Task: estimate the PBE+D3(BJ) result for ordered PtS$_{0.5}$Se$_{1.5}$ (space group Pm).
Answer: density of states within about 0.4 eV of the Fermi level 0.230 states/eV per atom